Calculated properties

1. elementary step NH2* + O* → NH* + OH* on Al/Co-terminated CoAl(110): optB88-vdW//rev-vdW-DF2 (remark: not checked against measurements) ΔEr (each adsorbed species calculated separately) 0.11 eV